When the reaction CH2CHCCH* + O* → CHCHCCH* + OH* on the Mo(110) surface is calculated with harmonic transition-state theory on RPBE//rev-vdW-DF2, the common logarithm of the rate constant of the forward reaction in s⁻¹ per site, at 200 °C and unit coverages is -1.9, the common logarithm of the rate constant of the forward reaction in s⁻¹ per site, at 300 °C and unit coverages is 0.7, the common logarithm of the rate constant of the forward reaction in s⁻¹ per site, at 400 °C and unit coverages is 2.5 and the log10 of the reverse reaction rate per site in s⁻¹ at unit coverages and 300 °C is 7.6.

When the elementary step cyclo[C(CH2CH3)CH2CH2CH2CHCH]* → cyclo[C(CH2CH3)CH2CH2CHCHCH]* + H* on the Ru(0001) surface is calculated with harmonic transition-state theory on optB88-vdW//rev-vdW-DF2 (remark: the same calculation in rev-vdW-DF2 missed its lab check on barriers), the 200 °C forward rate constant, log10(k/s⁻¹) is 7.6, the 300 °C forward rate constant, log10(k/s⁻¹) is 8.7, the 400 °C forward rate constant, log10(k/s⁻¹) is 9.5 and the log10 of the reverse reaction rate per site in s⁻¹ at unit coverages and 300 °C is 5.7.